Relaxed structures from a DFT study of N on P's site at the P core of the 90° Shockley partial in InP (F-43m)

They can include metastable forms and reference structures, such as a clean host or a free molecule. Learned potentials proposed many of the starting structures, and made any amorphous part.

The defect in the dipole's cell (In288NP287, charge -2), relaxed in r2SCAN:
576
Lattice="20.4103 -20.5032 0.021 22.9027 20.5032 -0.0398 0 0 16.707" pbc="T T T"
P 11.415 -10.686 0.012
P 21.135 -7.271 0.006
P 28.298 -7.278 0.013
In 8.952 -6.375 0.007
In 23.547 -6.405 0.007
In 30.702 -6.44 0.04
P 30.752 -3.904 0.041
P 8.853 -3.818 0.006
P 23.678 -3.846 0.017
In 18.936 -2.989 0.002
In 26.086 -2.963 0.02
P 19.377 -0.456 -0.003
In 8.188 0.404 0.029
P 22.08 2.983 -0.002
P 29.362 2.954 0.007
In 24.504 3.85 -0.002
In 17.381 3.903 -0.002
P 31.88 6.331 0.028
P 17.441 6.447 0
P 24.605 6.41 -0.002
In 34.3 7.226 -0.022
In 19.835 7.28 -0.005
In 27.028 7.254 0.002
P 19.84 9.83 -0.008
P 27.055 9.819 -0.011
In 15.022 10.685 0
In 22.236 10.689 -0.018
In 29.478 10.668 -0.006
P 14.964 13.239 0.014
P 29.443 13.235 -0.027
In 33.12 -2.983 0.147
P 3.531 -0.447 0.052
In 31.837 3.741 0.095
In 14.554 0.593 0.199
P 33.942 -0.586 0.942
In 12.062 0.594 1.462
P 36.018 -0.634 1.736
P 12.755 -3.723 1.926
In 12.674 -6.304 2.025
In 25.37 0.441 2.039
In 40.83 0.435 1.987
P 11.427 3.038 2.011
In 6.754 3.891 2.028
In 13.789 3.946 2.047
In 9.065 7.278 2.031
P 20.825 16.639 2.019
In 23.212 17.504 2.024
P 22.832 20.051 2.017
P 17.616 -17.515 2.063
In 20.025 -16.658 2.078
P 19.908 -14.102 2.083
P 27.082 -14.067 2.066
In 15.021 -13.28 2.088
In 22.315 -13.248 2.086
P 15.033 -10.697 2.087
P 22.283 -10.691 2.088
P 29.447 -10.687 2.082
In 31.86 -9.902 2.092
In 10.216 -9.775 2.106
In 17.46 -9.833 2.091
In 24.684 -9.825 2.091
P 31.846 -7.375 2.104
P 17.515 -7.265 2.099
P 24.718 -7.272 2.095
P 10.232 -7.185 2.094
In 19.943 -6.41 2.097
In 27.121 -6.423 2.094
P 27.219 -3.869 2.1
P 5.222 -3.826 2.093
P 20.092 -3.85 2.109
In 36.472 -3.159 2.068
In 29.625 -3.05 2.117
In 22.518 -2.973 2.101
In 7.645 -2.921 2.133
In 15.285 -2.93 2.061
P 30.027 -0.506 2.077
P 15.915 -0.443 2.121
P 22.931 -0.432 2.09
In 4.782 0.424 2.119
In 18.291 0.423 2.114
P 4.39 2.971 2.062
P 18.511 2.982 2.087
P 25.705 2.991 2.09
In 35.52 3.699 2.065
In 20.908 3.847 2.092
In 28.163 3.822 2.104
P 35.502 6.305 2.059
P 21.009 6.405 2.086
P 28.241 6.393 2.095
P 13.838 6.479 2.079
In 30.679 7.223 2.123
In 16.24 7.281 2.081
In 23.412 7.271 2.088
P 16.23 9.828 2.081
P 23.438 9.833 2.075
P 30.708 9.81 2.087
In 18.627 10.665 2.077
In 25.85 10.69 2.076
P 18.573 13.215 2.059
P 25.812 13.253 2.058
In 20.958 14.084 2.051
In 28.23 14.115 2.066
In 34.215 -6.501 2.181
P 7.238 -0.381 2.246
P 33.013 2.876 2.243
P 34.106 -3.973 2.299
In 32.343 0.393 2.668
P 12.326 -0.421 3.856
In 37.118 0.419 3.93
P 39.593 -0.443 4.026
P 13.861 -7.189 4.148
In 11.648 -2.887 4.086
In 1.129 0.425 4.125
In 28.838 0.413 4.104
P 14.924 2.974 4.123
P 36.851 2.963 4.125
P 7.875 3.099 4.139
In 39.283 3.83 4.109
In 10.266 3.935 4.112
P 10.256 6.476 4.122
P 22.168 13.23 4.141
In 24.57 14.087 4.142
P 24.431 16.643 4.12
In 19.626 17.516 4.1
P 21.223 -17.525 4.165
In 23.623 -16.667 4.175
P 16.276 -14.11 4.169
P 23.504 -14.113 4.175
In 18.694 -13.253 4.172
In 25.9 -13.255 4.172
P 11.421 -10.687 4.188
P 18.677 -10.692 4.174
P 25.852 -10.704 4.177
In 28.251 -9.873 4.174
In 13.833 -9.775 4.166
In 21.091 -9.835 4.177
P 21.14 -7.276 4.18
P 28.247 -7.336 4.184
In 30.664 -6.598 4.196
In 16.312 -6.37 4.184
In 23.547 -6.404 4.181
In 9.031 -6.246 4.187
P 30.631 -4.081 4.191
P 37.695 -3.916 4.159
P 16.43 -3.805 4.195
P 23.687 -3.85 4.185
P 9.066 -3.637 4.193
In 3.933 -2.999 4.169
In 18.899 -2.968 4.192
In 26.097 -2.987 4.187
P 3.536 -0.454 4.16
P 26.443 -0.44 4.174
In 14.725 0.4 4.199
In 21.793 0.434 4.209
P 29.358 2.943 4.212
P 22.089 2.986 4.182
In 17.314 3.836 4.165
In 24.511 3.852 4.181
P 31.879 6.349 4.239
P 17.403 6.397 4.172
P 24.619 6.417 4.176
In 19.803 7.246 4.171
In 34.31 7.225 4.155
In 12.654 7.286 4.172
In 27.041 7.276 4.181
P 12.64 9.821 4.179
P 19.823 9.802 4.162
P 27.08 9.847 4.165
In 15.047 10.62 4.19
In 22.219 10.672 4.161
In 29.508 10.714 4.173
P 15.019 13.153 4.216
P 29.511 13.301 4.151
In 17.388 14.037 4.161
P 19.361 -0.436 4.251
In 31.853 3.767 4.332
In 32.934 -3.149 4.429
In 8.359 0.581 4.379
P 32.257 -0.666 5.115
In 10.846 0.584 5.651
P 30.205 -0.636 5.997
P 36.174 -0.512 6.06
In 40.835 0.428 6.116
P 17.598 -17.523 6.243
In 36.503 -3.064 6.238
P 11.431 3.034 6.177
In 13.822 3.859 6.228
P 13.832 6.415 6.246
P 35.559 6.396 6.244
In 9.066 7.276 6.223
P 18.592 13.19 6.239
P 25.798 13.239 6.233
In 20.966 14.089 6.228
In 28.214 14.096 6.23
P 20.827 16.647 6.197
In 23.214 17.514 6.207
P 22.863 20.067 6.176
In 20.013 -16.668 6.254
P 19.903 -14.108 6.263
P 27.081 -14.071 6.274
In 22.311 -13.254 6.266
In 15.07 -13.231 6.259
P 15.054 -10.662 6.251
P 22.279 -10.695 6.268
P 29.449 -10.684 6.265
In 31.854 -9.873 6.294
In 10.217 -9.78 6.277
In 17.48 -9.819 6.262
In 24.679 -9.829 6.264
P 17.532 -7.259 6.258
P 24.711 -7.277 6.272
P 31.845 -7.34 6.308
P 10.232 -7.189 6.273
In 34.245 -6.539 6.332
In 19.958 -6.406 6.269
In 27.117 -6.445 6.277
In 12.671 -6.307 6.261
P 5.198 -3.852 6.251
P 20.109 -3.85 6.267
P 27.202 -3.894 6.281
P 12.743 -3.721 6.269
In 29.607 -3.131 6.277
In 22.538 -2.979 6.278
In 7.609 -2.927 6.257
In 15.251 -2.914 6.307
P 6.988 -0.438 6.312
P 22.966 -0.441 6.289
In 4.616 0.417 6.288
In 18.134 0.432 6.328
In 25.381 0.451 6.301
P 4.378 2.976 6.25
P 18.484 2.981 6.263
P 25.701 2.999 6.279
In 20.895 3.836 6.266
In 28.149 3.839 6.282
In 35.645 3.831 6.262
In 6.753 3.883 6.254
P 20.999 6.399 6.262
P 28.238 6.405 6.276
In 30.678 7.232 6.323
In 16.228 7.252 6.267
In 23.405 7.261 6.262
P 16.234 9.798 6.284
P 23.43 9.823 6.251
P 30.705 9.816 6.271
In 18.63 10.643 6.254
In 25.842 10.677 6.252
P 34.193 -4.009 6.427
P 15.668 -0.377 6.425
P 33.231 2.928 6.41
In 33.893 0.45 6.725
P 10.575 -0.439 8.03
In 37.385 0.397 8.107
P 39.77 -0.458 8.246
P 21.214 -17.526 8.347
In 25.895 -13.2 8.347
In 13.841 -9.813 8.348
P 13.895 -7.239 8.325
P 37.689 -3.939 8.32
In 3.958 -2.984 8.349
In 11.269 -2.908 8.258
P 26.681 -0.439 8.304
In 1.099 0.421 8.349
In 29.197 0.399 8.281
P 36.877 2.925 8.333
P 7.933 2.98 8.321
P 29.412 2.953 8.339
P 15.003 3.106 8.34
In 39.282 3.841 8.31
In 10.293 3.896 8.277
P 10.254 6.443 8.306
In 34.302 7.224 8.344
In 12.653 7.263 8.333
P 27.053 9.817 8.346
In 22.232 10.692 8.339
P 22.177 13.25 8.325
P 29.439 13.238 8.329
In 17.385 14.023 8.32
In 24.581 14.101 8.322
P 24.449 16.658 8.3
In 19.625 17.486 8.297
In 23.611 -16.662 8.355
P 16.281 -14.099 8.351
P 23.511 -14.102 8.355
In 18.699 -13.244 8.355
P 11.417 -10.687 8.369
P 18.678 -10.681 8.356
P 25.876 -10.653 8.353
In 21.094 -9.825 8.358
In 28.281 -9.81 8.351
P 21.145 -7.264 8.362
P 28.31 -7.261 8.364
In 8.95 -6.375 8.363
In 16.336 -6.4 8.352
In 23.558 -6.397 8.365
In 30.712 -6.41 8.389
P 30.801 -3.858 8.391
P 8.85 -3.818 8.362
P 16.49 -3.845 8.35
P 23.707 -3.838 8.366
In 18.939 -2.984 8.363
In 26.124 -2.961 8.37
P 19.39 -0.451 8.363
P 3.528 -0.445 8.415
In 8.183 0.404 8.385
In 21.809 0.432 8.373
P 22.081 2.985 8.36
In 24.504 3.849 8.369
In 17.378 3.906 8.356
P 31.898 6.29 8.398
P 17.438 6.449 8.359
P 24.603 6.409 8.357
In 19.831 7.283 8.352
In 27.027 7.251 8.367
P 12.642 9.803 8.353
P 19.836 9.833 8.351
In 15.037 10.64 8.377
In 29.474 10.672 8.355
P 15.001 13.179 8.418
In 31.915 3.675 8.514
In 33.247 -3.145 8.629
In 14.551 0.593 8.556
P 34.013 -0.651 9.067
In 12.059 0.594 9.816
P 36.043 -0.672 9.994
P 12.755 -3.724 10.28
P 17.617 -17.514 10.431
In 20.026 -16.656 10.439
P 19.912 -14.1 10.442
P 27.087 -14.055 10.42
In 15.02 -13.288 10.442
In 22.319 -13.243 10.443
P 15.035 -10.702 10.441
P 22.292 -10.685 10.443
P 29.455 -10.664 10.436
In 17.461 -9.833 10.445
In 24.693 -9.816 10.448
P 24.736 -7.263 10.45
P 10.232 -7.188 10.448
In 12.673 -6.305 10.38
P 27.254 -3.856 10.449
P 5.22 -3.822 10.449
In 36.436 -3.204 10.414
In 15.284 -2.93 10.416
P 30.191 -0.502 10.414
P 23.016 -0.431 10.45
In 25.5 0.416 10.435
In 40.817 0.435 10.389
P 4.393 2.977 10.417
P 11.426 3.037 10.367
P 18.51 2.984 10.443
P 25.728 2.977 10.442
In 35.498 3.668 10.426
In 6.756 3.901 10.383
In 13.787 3.945 10.403
P 35.507 6.284 10.411
P 21.006 6.409 10.442
P 28.252 6.369 10.442
P 13.84 6.478 10.438
In 9.068 7.298 10.387
In 16.243 7.276 10.449
In 23.409 7.274 10.444
P 23.435 9.835 10.431
P 30.709 9.8 10.439
In 18.628 10.671 10.44
In 25.847 10.691 10.432
P 18.572 13.22 10.432
P 25.81 13.254 10.414
In 20.957 14.086 10.415
In 28.227 14.119 10.421
P 20.828 16.642 10.392
In 23.212 17.509 10.389
P 22.825 20.055 10.392
In 10.216 -9.779 10.461
In 31.858 -9.849 10.453
P 17.521 -7.263 10.453
P 31.854 -7.316 10.465
In 19.95 -6.406 10.451
In 27.139 -6.405 10.454
In 34.23 -6.434 10.535
P 20.111 -3.844 10.46
In 22.543 -2.965 10.453
In 29.657 -3.006 10.493
In 7.643 -2.919 10.488
P 15.914 -0.443 10.476
In 4.781 0.428 10.478
In 18.29 0.425 10.471
In 28.19 3.787 10.458
In 20.907 3.851 10.45
In 30.689 7.21 10.473
P 16.237 9.819 10.466
P 7.236 -0.38 10.603
P 33.071 2.674 10.619
P 34.084 -3.938 10.845
In 32.666 0.003 11.127
P 12.324 -0.423 12.208
In 36.975 0.381 12.3
In 11.646 -2.888 12.439
P 39.506 -0.441 12.395
P 21.231 -17.519 12.524
In 23.63 -16.656 12.53
P 16.267 -14.122 12.525
P 23.518 -14.099 12.53
In 18.686 -13.259 12.527
In 25.914 -13.228 12.525
P 11.422 -10.698 12.539
P 18.675 -10.696 12.528
P 25.884 -10.673 12.531
In 13.832 -9.782 12.519
In 21.09 -9.834 12.53
In 28.283 -9.807 12.526
P 21.147 -7.275 12.532
P 28.318 -7.26 12.537
P 13.862 -7.193 12.501
In 16.312 -6.372 12.536
In 23.557 -6.399 12.533
In 9.03 -6.247 12.539
P 37.68 -3.893 12.528
P 16.436 -3.807 12.546
P 23.708 -3.844 12.534
P 9.066 -3.638 12.545
In 3.933 -2.995 12.527
In 18.907 -2.968 12.538
In 26.124 -2.971 12.536
P 3.533 -0.451 12.52
In 1.125 0.429 12.493
In 21.816 0.427 12.543
P 36.833 2.94 12.486
P 14.925 2.973 12.476
P 22.097 2.982 12.529
P 7.877 3.105 12.492
In 17.314 3.835 12.522
In 24.522 3.845 12.528
In 39.262 3.815 12.47
In 10.268 3.944 12.465
P 17.406 6.394 12.535
P 24.622 6.411 12.523
P 10.258 6.485 12.474
In 34.31 7.21 12.502
In 12.654 7.304 12.523
In 19.804 7.251 12.528
In 27.046 7.264 12.522
P 12.639 9.84 12.527
P 19.824 9.806 12.523
P 27.082 9.838 12.513
In 22.219 10.675 12.518
In 29.506 10.714 12.518
P 22.169 13.233 12.502
P 29.511 13.301 12.501
In 17.37 14.061 12.526
In 24.57 14.089 12.499
P 24.432 16.645 12.48
In 19.608 17.528 12.461
In 30.729 -6.404 12.551
P 30.757 -3.869 12.587
P 19.377 -0.437 12.596
P 26.636 -0.448 12.558
In 14.721 0.4 12.551
In 29.139 0.352 12.573
P 29.384 2.931 12.566
In 31.868 3.713 12.62
P 31.892 6.309 12.573
In 15.04 10.657 12.557
P 15 13.189 12.586
In 8.362 0.586 12.731
In 32.804 -2.331 12.956
In 10.848 0.588 14.003
P 35.948 -0.499 14.451
In 40.785 0.419 14.471
P 11.433 3.038 14.528
P 22.83 20.07 14.53
P 17.592 -17.526 14.598
In 20.007 -16.671 14.608
P 19.898 -14.112 14.616
P 27.086 -14.062 14.627
In 15.045 -13.255 14.612
In 22.307 -13.258 14.617
P 15.044 -10.68 14.603
P 22.276 -10.7 14.62
P 29.455 -10.666 14.615
In 10.217 -9.784 14.624
In 17.47 -9.829 14.614
In 24.676 -9.836 14.614
In 31.855 -9.838 14.632
P 17.529 -7.267 14.609
P 24.706 -7.288 14.624
P 31.837 -7.303 14.648
P 10.232 -7.192 14.624
In 27.112 -6.463 14.625
In 19.955 -6.41 14.618
In 34.19 -6.385 14.645
In 12.672 -6.309 14.612
P 5.202 -3.853 14.603
P 20.111 -3.854 14.615
P 27.15 -3.924 14.647
P 12.744 -3.723 14.621
In 22.54 -2.98 14.62
In 36.443 -3.035 14.588
In 7.612 -2.927 14.61
P 30.345 -0.704 14.64
P 22.983 -0.445 14.625
In 4.624 0.421 14.64
In 25.41 0.433 14.607
P 4.385 2.981 14.603
P 18.488 2.976 14.614
P 25.705 2.989 14.623
In 20.898 3.834 14.611
In 28.154 3.831 14.623
In 35.583 3.769 14.61
In 6.758 3.891 14.607
In 13.824 3.863 14.578
P 13.834 6.419 14.592
P 21.003 6.396 14.613
P 28.238 6.399 14.621
P 35.535 6.352 14.595
In 30.676 7.229 14.639
In 9.069 7.293 14.573
In 16.226 7.262 14.622
In 23.41 7.259 14.609
P 16.232 9.811 14.638
P 23.434 9.821 14.602
P 30.706 9.814 14.611
In 18.628 10.655 14.609
In 25.847 10.674 14.599
P 18.583 13.203 14.598
P 25.802 13.235 14.584
In 20.959 14.095 14.584
In 28.217 14.095 14.582
P 20.82 16.654 14.552
In 23.207 17.519 14.562
P 34.084 -3.833 14.668
In 29.523 -3.116 14.659
In 15.252 -2.916 14.656
N 31.988 -0.994 14.699
P 6.993 -0.437 14.663
In 18.132 0.429 14.668
P 33.155 2.866 14.748
P 15.667 -0.379 14.773
In 33.566 0.351 15.173
P 10.579 -0.438 16.381
In 37.27 0.379 16.45
In 11.271 -2.908 16.61
P 39.687 -0.455 16.592
In 29.09 0.39 16.614
In 10.295 3.899 16.627
P 24.452 16.656 16.648
In 19.605 17.495 16.64
P 21.215 -17.528 16.696
In 23.611 -16.664 16.707
P 16.27 -14.106 16.703
P 23.508 -14.105 16.706
In 18.689 -13.25 16.706
In 25.893 -13.206 16.7
P 18.67 -10.687 16.707
P 25.87 -10.66 16.706
In 13.839 -9.814 16.698
In 21.086 -9.831 16.708
In 28.276 -9.823 16.706
P 13.894 -7.24 16.677
In 16.335 -6.403 16.702
P 37.659 -3.918 16.661
P 16.487 -3.848 16.701
In 3.961 -2.986 16.699
P 26.598 -0.438 16.68
In 1.102 0.419 16.686
In 21.79 0.432 16.691
P 36.853 2.922 16.681
P 7.935 2.981 16.672
P 15.005 3.107 16.69
In 39.265 3.833 16.657
P 10.256 6.446 16.653
In 12.656 7.265 16.676
P 12.642 9.806 16.684
P 22.18 13.247 16.672
In 17.366 14.042 16.672
In 24.584 14.099 16.671
